| Formula | Symmetry | System | Method | Remark | Result |
|---|---|---|---|---|---|
| α-GaN | - | Zn_Ga defect, charge 0, spin 1/2, about Cs symmetry, nucleus: N with 3 Ga at 1.94 to 1.95 Å and 1 Zn at 2.15 Å, with the most spin | HSE | - | isotropic ¹⁴N hyperfine coupling a 18.5 MHz; axial ¹⁴N hyperfine coupling b (A∥ = a + 2b) 22.2 MHz; quadrupole coupling eQVzz/h of ¹⁴N 3.01 MHz; field-gradient asymmetry η 0.03; net spin on the atom (in its Voronoi cell) 0.457 electrons; net s spin on the atom (in its PAW sphere) 0.013 electrons |
| Si2N2O | Cmc21 | O on N's site next to interstitial H, charge -1, spin 1/2, about C1 symmetry, nucleus: N with 3 Si at 1.69 to 1.82 Å, 1.82 Å from the atom with the most spin | HSE | this charge is never the stable one | isotropic ¹⁴N hyperfine coupling a 53.3 MHz; axial ¹⁴N hyperfine coupling b (A∥ = a + 2b) 4.31 MHz; quadrupole coupling eQVzz/h of ¹⁴N -2.12 MHz; field-gradient asymmetry η 0.16; net spin on the atom (in its Voronoi cell) 0.108 electrons; net s spin on the atom (in its PAW sphere) 0.017 electrons |
| β-Si3N4 | P63/m | As on N's site, charge -1, spin 1/2, on the N site with 3 Si at a mean 1.74 Å, about C1 symmetry, nucleus: N with 3 Si at 1.71 to 1.76 Å, 1.76 Å from the atom with the most spin | r²SCAN on HSE06 geometries | this charge is never the stable one; in a test radical the isotropic part was over 25% off the all-electron value | isotropic ¹⁴N hyperfine coupling a 83.7 MHz; axial ¹⁴N hyperfine coupling b (A∥ = a + 2b) 3.66 MHz |
| wurtzite AlN | P63mc | interstitial O, charge -1, spin 1/2, about Cs symmetry, nucleus: N with 4 Al at 1.77 to 2.05 Å and 1 O at 2.03 Å, with the most spin | HSE | this charge is never the stable one | isotropic ¹⁴N hyperfine coupling a 22.3 MHz; axial ¹⁴N hyperfine coupling b (A∥ = a + 2b) 32.3 MHz; quadrupole coupling eQVzz/h of ¹⁴N 3.86 MHz; field-gradient asymmetry η 0.07; net spin on the atom (in its Voronoi cell) 0.590 electrons; net s spin on the atom (in its PAW sphere) 0.016 electrons |